DFT results

Q: What does HSE06 on r2SCAN geometries give for a Zn atom (bonded to 4 O; 3.47 Å from the defect) at an O vacancy (charge +2; the missing O was bonded to 1 In, 1 Ga and 2 Zn; nearest metals Zn at 1.9 Å, Ga at 2.1 Å, Zn at 2.5 Å, In at 3.0 Å and Ga at 3.1 Å) in amorphous InGaZnO4 (remark: such values missed their lab check; a learned potential made the glass)?
A: The zinc-67 quadrupolar coupling C_Q is -31.8 MHz.